| formula | symmetry | system | method | remark | result |
|---|---|---|---|---|---|
| beta-Si3N4 | P63/m, hexagonal | complex formed by carbon at the nitrogen position and boron at the silicon position, in its lowest form at each charge | HSE | the supercell may bias an open shell's anisotropy; not checked against measurements | ΔE_f (q = -1, E_F = E_VBM) at a hydrostatic volume change ΔV/V_0 = -1.5% -76 meV; ΔE_f (q = -1, E_F = E_VBM) at a hydrostatic volume change ΔV/V_0 = +1.5% 69 meV; strain-induced shift in formation energy under -2% in-plane biaxial strain on (001), q = -1, E_F = E_VBM -61 meV; strain-induced shift in formation energy under +2% in-plane biaxial strain on (001), q = -1, E_F = E_VBM -5 meV; formation energy at -1% strain under [100] uniaxial stress relative to the unstrained crystal, charge state -1, energetically most favourable orientation, Fermi level at the valence band maximum -16 meV; formation energy at +1% strain under [100] uniaxial stress relative to the unstrained crystal, charge state -1, energetically most favourable orientation, Fermi level at the valence band maximum -5 meV |
| CuAu-I ordered InGaAs2 | P-4m2, tetragonal | complex formed by a gallium monovacancy and an arsenic monovacancy, an ordered alloy, in its lowest form at each charge | HSE | not checked against measurements | ΔE_f (q = -2, E_F = E_VBM) at a hydrostatic volume change ΔV/V_0 = -1.5% -181 meV; strain-induced shift in formation energy under -2% in-plane biaxial strain on (001), q = -2, E_F = E_VBM -500 meV; change in defect formation energy at -1% strain under uniaxial stress along [100] of the tetragonal cell for charge state -2, most favorable orientation, Fermi level at the VBM -251 meV; change in defect formation energy at +1% strain under uniaxial stress along [100] of the tetragonal cell for charge state -2, most favorable orientation, Fermi level at the VBM -41 meV |
| α-Al2O3 | - | complex formed by an oxygen monovacancy and an aluminum monovacancy, in its lowest form at each charge | HSE | the supercell may bias an open shell's anisotropy; not checked against measurements | formation energy relative to the unstrained crystal at -1.5% hydrostatic volume strain, defect charge 0 89 meV; formation energy relative to the unstrained crystal at +1.5% hydrostatic volume strain, defect charge 0 -106 meV; change in defect formation energy at -2% biaxial strain in the (001) plane for charge state 0 57 meV; change in defect formation energy at +2% biaxial strain in the (001) plane for charge state 0 -244 meV; change in defect formation energy at -1% strain under uniaxial stress along [100] for charge state 0, most favorable orientation -24 meV; change in defect formation energy at +1% strain under uniaxial stress along [100] for charge state 0, most favorable orientation -87 meV |
| θ-TaN | P-6m2 | Ru on Ta's site | GGA-PBEsol | not checked against measurements | formation energy change ΔE_form for a -1.5% hydrostatic change in cell volume -24 meV; formation energy change ΔE_form for a +1.5% hydrostatic change in cell volume 18 meV; strain-induced change in formation energy, (001) biaxial strain of -2% 48 meV; strain-induced change in formation energy, (001) biaxial strain of +2% -139 meV; ΔE_form (-1% strain, uniaxial stress ∥ [100], most stable orientation) -29 meV; ΔE_form (+1% strain, uniaxial stress ∥ [100], most stable orientation) -40 meV |
| AlN | - | germanium at the nitrogen position, in its lowest form at each charge | HSE | not checked against measurements | ΔE_f (q = +1, E_F = E_VBM) at a hydrostatic volume change ΔV/V_0 = -1.5% 342 meV; ΔE_f (q = +1, E_F = E_VBM) at a hydrostatic volume change ΔV/V_0 = +1.5% -335 meV; strain-induced shift in formation energy under -2% in-plane biaxial strain on (001), q = +1, E_F = E_VBM 350 meV; strain-induced shift in formation energy under +2% in-plane biaxial strain on (001), q = +1, E_F = E_VBM -600 meV; formation energy at -1% strain under [100] uniaxial stress relative to the unstrained crystal, charge state +1, energetically most favourable orientation, Fermi level at the valence band maximum 49 meV; formation energy at +1% strain under [100] uniaxial stress relative to the unstrained crystal, charge state +1, energetically most favourable orientation, Fermi level at the valence band maximum -142 meV |
| Si | - | complex formed by a lattice vacancy and germanium at a substitutional site, in its lowest form at each charge | HSE | the spin is unsure | formation energy relative to the unstrained crystal at -1.5% hydrostatic volume strain, defect charge 0 -203 meV; formation energy relative to the unstrained crystal at +1.5% hydrostatic volume strain, defect charge 0 172 meV; strain-induced change in formation energy of the defect in charge state 0, most favourable orientation, (001) biaxial strain of -2% -904 meV; strain-induced change in formation energy of the defect in charge state 0, most favourable orientation, (001) biaxial strain of +2% 31 meV; change in defect formation energy at -1% strain under uniaxial stress along [110] for charge state 0, most favorable orientation -199 meV; change in defect formation energy at +1% strain under uniaxial stress along [110] for charge state 0, most favorable orientation 8 meV |
| C | Fd-3m, cubic | complex formed by nitrogen at a substitutional site and arsenic at a substitutional site, in its lowest form at each charge | HSE | the pair may not be bound | ΔE_f (q = +2, E_F = E_VBM) at a hydrostatic volume change ΔV/V_0 = -1.5% 474 meV; ΔE_f (q = +2, E_F = E_VBM) at a hydrostatic volume change ΔV/V_0 = +1.5% -461 meV; change in defect formation energy at -2% biaxial strain in the (001) plane, most favorable orientation, charge state +2, Fermi level at the VBM 1405 meV; change in defect formation energy at +2% biaxial strain in the (001) plane, most favorable orientation, charge state +2, Fermi level at the VBM -571 meV; formation energy at -1% strain under [110] uniaxial stress relative to the unstrained crystal, charge state +2, energetically most favourable orientation, Fermi level at the valence band maximum 366 meV; formation energy at +1% strain under [110] uniaxial stress relative to the unstrained crystal, charge state +2, energetically most favourable orientation, Fermi level at the valence band maximum -155 meV |
| BN | F-43m, cubic | hydrogen interstitial, in its lowest form at each charge | HSE | not checked against measurements | ΔE_f (q = -1, E_F = E_VBM) at a hydrostatic volume change ΔV/V_0 = -1.5% 174 meV; ΔE_f (q = -1, E_F = E_VBM) at a hydrostatic volume change ΔV/V_0 = +1.5% -174 meV; change in defect formation energy at -2% biaxial strain in the (001) plane, most favorable orientation, charge state -1, Fermi level at the VBM 255 meV; change in defect formation energy at +2% biaxial strain in the (001) plane, most favorable orientation, charge state -1, Fermi level at the VBM -543 meV; formation energy at -1% strain under [110] uniaxial stress relative to the unstrained crystal, charge state -1, energetically most favourable orientation, Fermi level at the valence band maximum 25 meV; formation energy at +1% strain under [110] uniaxial stress relative to the unstrained crystal, charge state -1, energetically most favourable orientation, Fermi level at the valence band maximum -155 meV |